Calculated properties

TiCr$_2$, film with its surfaces parallel to the (10$\bar{1}$0) planes, ≈8 Å thick, Cr → Mn substitution at the outermost Cr sites | LDA | magnetic moment 0.13 Bohr magnetons per atom
monoclinic CaSnP$_2$O$_8$ (C2/m) | r²SCAN+rVV10 | cell volume per atom 12.3 A^3/atom
orthorhombic Zr$_3$S(0 1 0) slab (Cmcm), film 10.0 angstroms in thickness | r²SCAN | vacuum work function 3.86 eV
Na3LiCu2As2 (Pm) | GGA-PBEsol | theoretical density 3.760 g/cm3 | mean nearest-neighbour distance 2.626 Å | a 5.472 Å | lattice parameter b 5.150 Å | c 5.642 Å | lattice parameter β (conventional cell) 101.5 deg
monoclinic SbSBr (C2/m), neutral Br monovacancy, supercell size: 36 atoms | rVV10 | calculated maximum gap around the Fermi energy 1.028 eV | calculated electronic gap between occupied and empty levels 0.000 eV [experiment: undoped SbSBr (Pnma): optical gap 2.22 eV (optical absorption)]
Pb5Se3Te2 (Immm), neutral Pb vacancy (site 3 of 3), 30-atom cell, from the pure elements | HSE (remark: doubtful: it includes the strain energy of another functional's geometry) | E$_f$ 2.38 eV
trigonal ordered In$_{0.5}$Al$_{0.5}$As (P3m1), Mg replacing Al, substituted fraction x = 1/9 | HSE | calculated maximum gap around the Fermi energy 1.314 eV | calculated electronic gap between occupied and empty levels 0.000 eV
orthorhombic FeRh$_2$Al$_8$(0 0 1) slab (Immm), film 16.0 angstroms in thickness | HSE (remark: not the ground state) | calculated E$_g$ 0.00 eV
rhombohedral Ir$_3$Co(11$\bar{2}$0) slab (R$\bar{3}$m), film 5.4 angstroms in thickness | GGA-PBEsol | vacuum work function 5.01 eV
MgCdTeSe (Cc) | r²SCAN+D3(BJ)+SOC | orientationally averaged effective hole mass (harmonic average) 0.365 m_0 | energy of mixing ΔE$_{mix}$ (reference states: MgCdSe$_2$ and MgCdTe$_2$, both in space group I$\bar{4}$2d) 8.285 meV/atom
tetragonal Sc$_2$AgGa(1 1 0) slab (P4/mmm), film 4.7 angstroms in thickness | r²SCAN+SOC | γ$_{surf}$ 1.25 J m-2
wolframite-type NiMoO4 (P2/c), Bi substituting for Ni, 1 in 4 | r²SCAN (remark: not the ground state) | net spin magnetisation per cell 5 μ_B | largest on-site spin moment 1.624 μ_B
PtPdAgAl (P4mm), Ge substituting for Al, 1 in 8 | r²SCAN | substitutional energy 1.73 eV
tetragonal ordered Ba$_{0.25}$Sr$_{0.75}$S(1 1 0) slab (P4/mmm), film 6.1 angstroms in thickness | HISS (remark: doubtful: it includes the strain energy of another functional's geometry) | γ$_{surf}$ 0.38 J m-2
rhombohedral Cd$_2$HgZn$_2$Se$_5$ (R3m) | DSH | calculated maximum gap around the Fermi energy 1.407 eV | calculated electronic gap between occupied and empty levels 1.407 eV
BaCaPt2Ga2 (P-3m1), (11-20) surface, 6.6 Å film | SevenNet-l3i5 (machine-learned potential) | γ$_{surf}$ 0.69 J m-2
Hf3ZrC4 (P4/mmm), neutral C vacancy (next to 5 Hf and 1 Zr), 32-atom cell | r²SCAN+SOC | electronic DOS in a window of about ±0.4 eV centered on the Fermi energy 0.175 states/eV per atom
monoclinic Ag$_3$Cu$_4$ (Cm) | PET-OMAD-S (machine-learned potential) | Voigt–Reuss–Hill shear modulus 36.34 GPa | VRH Young's modulus 99.99 GPa | ν (Hill average) 0.376 | speed of sound (longitudinal, polycrystalline) 4.266 km s⁻¹ | polycrystalline transverse sound velocity 1.903 km s⁻¹ | Debye temperature from elastic constants 267.4 K
orthorhombic Cd$_4$HgSSe$_4$(1 0 0) slab (Imm2), film 8.6 angstroms in thickness | GGA-PBEsol | ionisation energy 5.67 eV
Ru3Sn2S2 (R-3m), neutral H interstitial, 28-atom cell | rMS-RPBEl | electronic DOS in a window of about ±0.4 eV centered on the Fermi energy 0.756 states/eV per atom
CsMo$_3$Te$_3$, film with its surfaces parallel to the (10$\bar{1}$0) planes, ≈9 Å thick, Cs → Rb substitution at the outermost Cs sites | LDA | calculated E$_g$ 0.00 eV
cinnabar CdTe (P3121), Ni substituting for Cd, 16.7% Ni | TM (remark: doubtful: the moment doesn't fit the electron count, so bands are partly filled on this k-mesh) | net spin magnetisation per cell 1.236 μ_B | largest on-site spin moment 0.755 μ_B
orthorhombic CsNaHgS$_2$ (Cmme), Li replacing Hg, substituted fraction x = 1/6 | r²SCAN+rVV10 | net spin magnetisation per cell 1 μ_B | largest on-site spin moment 0.240 μ_B
tetragonal TiNi$_3$ (I4/mmm) | MACE-MPA-0 (machine-learned potential) (remark: without LO-TO splitting) | maximum zone-center phonon frequency (no LO-TO splitting) 229 cm⁻¹